First-principles data

According to PBE0-D3(BJ)//ωB97X-D3(BJ), the gas-phase ion-pair formation e⁻ + AlCl(OtBu) → Al(OtBu)⁺ + Cl⁻ + e⁻ (remark: not checked against measurements) has a 0 K thermochemical threshold energy of 7.98 eV.

At the DD-PBE0 on HSE06 geometries level, the complex formed by magnesium substituting for silicon and boron substituting for silicon (Mg<sub>Si</sub>–B<sub>Si</sub>) in α-quartz silicon dioxide [P3<sub>2</sub>21, #154] (charge -2, spin 1/2, about C1 symmetry, nucleus: Si with 4 O at 1.59 to 1.62 Å, 3.48 Å from the atom with the most spin) (remark: the isotropic part lacks core polarization) shows a ²⁹Si isotropic hf coupling (A<sub>xx</sub> + A<sub>yy</sub> + A<sub>zz</sub>)/3 of 0.95 MHz and an anisotropic HF interaction constant b for ²⁹Si (defined by A∥ = a + 2b) of -0.41 MHz.